DFT results

ordered In₀.₅Al₀.₅P in Pmn2₁, (100) face, film 8.0 angstroms in thickness
functional: PET-OMAD-S+D3(BJ) (machine-learned potential)
surface energy: 1.01 J/m2